DFT results

compound & space group & case & experiment & functional & heat of formation [eV/atom] \\
\hline
Co₁₅CuB₁₆ & No. 6 & spin polarization neglected & - & DFT (r2SCAN) & -0.25 \\
TaMoGeB₂ & No. 59 & - & - & DFT (r2SCAN) & -0.40 \\
Li₂HfBr₆ & No. 162 & - & - & HSE06+D3 & -1.59 \\
Bi₂₃CmSe₃₀S₆ & No. 8 & - & - & r2SCAN+rVV10 & -0.42 \\
NdOCl & P4/nmm & - & formation enthalpy = -1005.8 kJ/mol (tetragonal, 298 K) & hybrid DFT (HSE06) & -3.21 \\
BiAuTe & No. 156 & - & - & r2SCAN+D4 & -0.11 \\
tetragonal palladium sulfide & - & - & formation enthalpy = -77 kJ/mol (tetragonal) & hybrid DFT (HSE06) & -0.53 \\
BiCu₁₆Ga₈Al₇Te₃₂ & No. 81 & - & - & HSEsol & -0.41 \\
CuPo & No. 186 & - & - & r2SCAN+rVV10 & 0.21 \\
Ag & P2/m & no spin & - & r2SCAN+rVV10 & 0.08 \\
Ti₂MoFe & No. 225 & - & - & DFT (r2SCAN) & -0.07 \\
Tl₄TiO₄ & No. 82 & - & - & DFT (r2SCAN) & -1.57 \\
NaMgAl₆Te₁₀ & No. 1 & - & - & r2SCAN+rVV10 & -0.63 \\
Ti₂Ru₂Pt₂Al & No. 139 & - & - & DFT (r2SCAN) & -0.85 \\
NiZr₁₉Br₁₉ & No. 148 & - & - & r2SCAN+rVV10 & -1.11 \\
Sr₂Ga₃Ge & No. 69 & - & - & DFT (r2SCAN) & -0.65 \\
Lu₁₅W₈MoO₄₈ & No. 1 & - & - & HSEsol & -3.09 \\
NaSrPaZrO6 & P-1 & - & - & DFT (r2SCAN) & -3.43 \\
Li6MgHf2Zr2N8 & R-3m & - & - & DFT (r2SCAN) & -1.39 \\
Tb₂Co₂I & No. 194 & - & - & DFT (r2SCAN) & -0.63 \\
Mg₃WN₄ & No. 6 & - & - & DFT (r2SCAN) & -1.05 \\
Ba₂Sr₂Ni₈V₇SiO₃₂ & No. 1 & - & - & r2SCAN+U & -2.29 \\
K₂MgAu₉ & No. 47 & - & - & DFT (r2SCAN) & -0.32 \\
Ba₃₅PtO₃₆ & No. 38 & - & - & DFT (r2SCAN) & -2.68 \\